First-principles data

According to r²SCAN, Zn2Hg2MgSe5 [I-4m2, no. 119] has a ΔEf of -0.71 eV atom⁻¹. According to HSE12s, Hg4CdSeTe4 [R3m, no. 160] ((11-20) biaxial strain, ε∥ = +4.5%, ε⊥ = 0) has a strain energy of 37.23 meV atom⁻¹ and an avg. in-plane stress (+ = tension) of 3.315 GPa. At the PBEsol+DMFT level, RuSrBa2O6 [I4/m, no. 87] (-1.5% biaxial strain parallel to (001)) (remark: not the ground state) shows a computed electronic band gap of 0.00 eV. According to N12, BeOsSi [I4mm] has an average electron effective mass of 0.56 m_0. At the GGA-PBEsol level, Pt2Cs4S2TeSe [Cm, no. 8] (under 2 GPa) shows a lowest q = 0 optical phonon frequency ν_opt (minus sign if imaginary) of 39.50 cm-1. At the r2SCAN+SOC level, Ti3WIn2 [P4/mmm] shows a ΔEf of -0.22 eV atom⁻¹. According to PET-MAD-S 1.6 (machine-learned potential), Ti4CN2 [I-4m2] has a stiffness matrix element C44 of 137.2 GPa, a ν (Hill average) of 0.217, a vL (polycrystal) of 8.880 km s⁻¹, a transverse wave speed cT in a polycrystalline solid of 5.339 km s⁻¹ and an elastic-constant Debye temperature TD of 790.9 K. According to HSEsol, CuAu-ordered AlGaN2 [P-4m2, no. 115] has a computed lowest direct bandgap of 4.123 eV. At the LDA level, ZnRhMg [I4mm, no. 107] shows a ΔEf of -0.40 eV atom⁻¹. According to r²SCAN, B1 NbC ([111] axis strained by +2.25%, remaining dimensions unchanged) has a density of electronic states g(E) within roughly 0.2 eV on either side of the Fermi level of 0.363 states/eV per atom, a mean magnitude of the group velocity on the Fermi surface of 8.198 10⁵ m/s, a strain energy of 9.175 meV atom⁻¹ and a uniaxial stress (tension positive) of 11.78 GPa. At the LDA level, Rb2CsAt3 [P-3m1, no. 164] ((0001) biaxial strain, ε∥ = +1%, ε⊥ = 0) shows a strain energy of 0.856 meV atom⁻¹ and an avg. in-plane stress (+ = tension) of 0.264 GPa. At the LAK level, VW3 [Immm] (on the lattice of TaW3) shows a density of electronic states g(E) within roughly 0.2 eV on either side of the Fermi level of 0.405 states/eV per atom and a mean magnitude of the group velocity on the Fermi surface of 6.239 10⁵ m/s.